Calculated properties

La2AgCu3As4 [C222], Zn substituting for As (site 2 of 3), 1 in 12
functional: HSE06
remark: doubtful: it includes the strain energy of another functional's geometry
substitution energy: 0.3 eV

AgGaTe₂ [R3m], Sb_Te (next to 1 Ag and 3 Ga), 1 out of 14
functional: HSE06
substitution energy: 0.3 eV

Ir₃Ga₂Al [P4/mmm], In_Ga, 1 out of 8
functional: PET-MAD-S 1.6 (machine-learned potential)
substitution energy: 1.0 eV

Ga7AlP2As6 [R3m], In substituting for Ga (site 4 of 7), 1 in 21
functional: PBEsol+D3
remark: doubtful: it includes the strain energy of another functional's geometry
substitution energy: 0.2 eV

PtIn2 [Fm-3m], Hf substituting for In, 1 in 16
functional: SG4
remark: doubtful
substitution energy: -0.5 eV

Mg₃IrZn₈ [P3m1], Ag_Mg (next to 4 Mg and 12 Zn), 1 out of 9
functional: MS-B86bl
remark: doubtful: it includes the strain energy of another functional's geometry
substitution energy: -0.1 eV

Si [Ia-3], Na substituting for Si, 1 in 64
functional: LDA
remark: doubtful: it includes the strain energy of another functional's geometry
substitution energy: 1.8 eV

In3GaAl2Sb6 [P2], Ge substituting for In (site 1 of 2), 1 in 6
functional: r²SCAN+D3(BJ)-ATM
remark: doubtful
substitution energy: 1.2 eV

Ni₂SiO₄ spinel, Na_Ni, 1 out of 16
functional: PBEsol
substitution energy: -1.7 eV

D022 VPd3 [I4/mmm], Sn substituting for Pd (site 2 of 2), 1 in 24
functional: r2SCAN
substitution energy: -0.9 eV

Ga3Al2N2As3 [Cm], Pb substituting for Al (next to 2 N), 1 in 8
functional: PBEsol+D3(BJ)
remark: doubtful: it includes the strain energy of another functional's geometry
substitution energy: 2.0 eV

ZnGeAs₂ [P4̄m2], Bi_Ge, 1 out of 8
functional: r2SCAN
substitution energy: 1.0 eV